formula; case; functional; remark; etch product desorption energy [eV]
NiCl2(10-14) with one added NiCl2 unit; reaction NiI2* → NiI2(g) at the added Ni atom (originally bonded to 4 Cl), 1.44 nm² cell; ωB97M-V//r²SCAN+rVV10; "not checked against measurements; a lower magnetic state may exist"; 1.43
fluorinated rutile SnO2 (110) facet with 9.3 × 10¹⁴ F atoms/cm²; reaction Sn(Me2amd)2* + 2 F* → Sn vacancy + SnF2(Me2amd)2(g) (Me2amd = N,N'-dimethylacetamidinate) at a top Sn atom (originally bonded to 5 O and 1 F), simulation cell with a 1.29 nm² cross-section parallel to the surface; rev-vdW-DF2//r²SCAN+rVV10; "not checked against measurements; a state may be metastable; sensitive to the slab's thickness"; 3.58
ZnF2(110) facet; reaction Zn(CF3COO)2* → Zn vacancy + Zn(CF3COO)2(g) at a top Zn atom (originally bonded to 5 F), simulation cell with a 1.65 nm² cross-section parallel to the surface; ωB97M-V//r²SCAN+rVV10; "not checked against measurements; a state may be metastable"; 4.13
fluorinated monoclinic ZrO2(-111), with 18.0 F per nm²; "reaction Zr(Me2amd)2* + 2 F* → Zr vacancy + ZrF2(Me2amd)2(g) (Me2amd = N,N'-dimethylacetamidinate) at a top Zr atom (originally bonded to 6 F; already out on the surface, 6.4 Å from its lattice site), in a rebuilt form of the surface, 1.33 nm² cell"; r²SCAN+rVV10; "not checked against measurements; includes a rearrangement of the surface; the last uptake includes an O atom's return to its site; the surface has many rebuilt forms, and lower ones may exist; the surface is metastable, as it has a lower form"; 3.93
GaF3(01-12) surface at its five-coordinated site; reaction Ga(N2H4)2* + 3 F* → Ga vacancy + GaF3(N2H4)2(g) at a top Ga atom (originally bonded to 5 F), simulation cell with a 2.01 nm² cross-section parallel to the surface; rev-vdW-DF2//r²SCAN+rVV10; "not checked against measurements; a state may be metastable"; 4.97
CuCl(110) facet; reaction Cu* + Cl* → Cu vacancy + CuCl(g) at a top Cu atom (originally bonded to 3 Cl), simulation cell with a 1.60 nm² cross-section parallel to the surface; rev-vdW-DF2//r²SCAN+rVV10; "not checked against measurements; the whole slab distorted, so it may not be the real surface"; 2.58
InF3(01-12) facet; reaction In(en)* + 3 F* → In vacancy + InF3(en)(g) (en = ethylenediamine) at a top In atom (originally bonded to 6 F), simulation cell with a 1.17 nm² cross-section parallel to the surface; ωB97M-V//r²SCAN+rVV10; not checked against measurements; 5.08
ZrF4(-111) in the β phase; reaction ZrH4* → Zr vacancy + ZrH4(g) at a top Zr atom (originally bonded to 6 F), simulation cell with a 1.80 nm² cross-section parallel to the surface; ωB97M-V//r²SCAN+rVV10; not checked against measurements; 4.10
clean MgO(100) surface; reaction MgCl2(PEt3)2* + 2 H* (on O) → Mg vacancy holding 2 H + MgCl2(PEt3)2(g) at a top Mg atom (originally bonded to 5 O), simulation cell with a 1.41 nm² cross-section parallel to the surface; rev-vdW-DF2//r²SCAN+rVV10; "not checked against measurements; a state may be metastable; crowded by its periodic images"; 2.26
MgF2(110) facet; reaction Mg(OiPr)* + F* → Mg vacancy + MgF(OiPr)(g) at a top Mg atom (originally bonded to 5 F), simulation cell with a 1.58 nm² cross-section parallel to the surface; ωB97M-V//r²SCAN+rVV10; not checked against measurements; 6.31
ScF3(100) at its fivefold site; reaction Sc(C2H5)3* → Sc vacancy + Sc(C2H5)3(g) at a top Sc atom (originally bonded to 5 F), 1.62 nm² cell; rev-vdW-DF2//r²SCAN+rVV10; "not checked against measurements; includes a rearrangement of the surface; the vacancy's form may be peculiar to r2SCAN+rVV10"; 4.29
SnF4(001) facet; reaction Sn(OCH3)2* + 2 F* → Sn vacancy + SnF2(OCH3)2(g) at a top Sn atom (originally bonded to 6 F), simulation cell with a 1.65 nm² cross-section parallel to the surface; ωB97M-V//r²SCAN+rVV10; not checked against measurements; 4.60
bare α-Al2O3(0001); reaction AlCl3(N2H4)* + 3 H* (on O) → Al vacancy holding 3 H + AlCl3(N2H4)(g) at a top Al atom (originally bonded to 3 O), 1.37 nm² cell; HSE06-D3(BJ)//r²SCAN+rVV10; "not checked against measurements; a state may be metastable"; 3.02
clean anatase TiO2(101); reaction Ti(CF3COO)4* + 4 H* (on O) → Ti vacancy holding 4 H + Ti(CF3COO)4(g) at a top Ti atom (originally bonded to 5 O), simulation cell with a 1.55 nm² cross-section parallel to the surface; RPBE//r²SCAN+rVV10; "not checked against measurements; a state may be metastable; the last uptake includes an O atom's return to its site"; 1.10
fluorinated bixbyite In2O3(111), with 3.4 F per nm²; reaction In(OiPr)2* + F* → In vacancy + InF(OiPr)2(g) at a top In atom (originally bonded to 3 O and 3 F), 1.78 nm² cell; HSE06-D3(BJ)//r²SCAN+rVV10; not checked against measurements; 6.94
a-HfOF2; reaction HfI2* + 2 F* → Hf vacancy + HfF2I2(g) at a top Hf atom (originally bonded to 6 F), simulation cell with a 1.39 nm² cross-section parallel to the surface; HSE06-D3(BJ)//r²SCAN+rVV10; "not checked against measurements; a state may be metastable; one site of one small amorphous model"; 2.56
clean Y2O3(111) surface of the bixbyite phase; reaction Y(CF3COO)3* + 3 H* (on O) → Y vacancy holding 3 H + Y(CF3COO)3(g) at a top Y atom (originally bonded to 5 O), simulation cell with a 1.94 nm² cross-section parallel to the surface; RPBE//r²SCAN+rVV10; "not checked against measurements; a state may be metastable"; 2.31
6-coordinate surface site on α-AlF3(01-12); reaction Al(C2H5)* + 2 F* → Al vacancy + AlF2(C2H5)(g) at a top Al atom (originally bonded to 6 F), simulation cell with a 1.92 nm² cross-section parallel to the surface; rev-vdW-DF2//r²SCAN+rVV10; not checked against measurements; 4.52
LaCl3(10-10); reaction La(tfac)3* → La vacancy + La(tfac)3(g) (tfac = trifluoroacetylacetonate) at a top La atom (originally bonded to 8 Cl), 1.96 nm² cell; HSE06-D3(BJ)//r²SCAN+rVV10; not checked against measurements; 4.13
bare CoO(100); reaction CoCl2(PMe3)2* + 2 H* (on O) → Co vacancy holding 2 H + CoCl2(PMe3)2(g) at a top Co atom (originally bonded to 5 O), 1.42 nm² cell; r²SCAN+rVV10; "not checked against measurements; a structure isn't fully relaxed; another spin state is close in energy"; 2.51
Fe(110) with a single adatom; reaction FeCl2(CO)* → FeCl2(CO)(g) at the added Fe atom (originally bonded to 4 Fe), simulation cell with a 1.44 nm² cross-section parallel to the surface; rev-vdW-DF2//r²SCAN+rVV10; "not checked against measurements; a ligand lies nearer to the terrace than to the adatom; a state may be metastable"; 4.89
chlorine-terminated m-HfO2(-111) with a Cl surface density of 9.2 nm⁻²; reaction Hf(acnac)2* + 2 Cl* → Hf vacancy + HfCl2(acnac)2(g) (acnac = 4-iminopent-2-en-2-olate) at a top Hf atom (originally bonded to 4 O and 3 Cl), simulation cell with a 1.31 nm² cross-section parallel to the surface; r²SCAN+rVV10; "not checked against measurements; includes the strain of a crowded layer; may include a rearrangement of the surface"; 2.32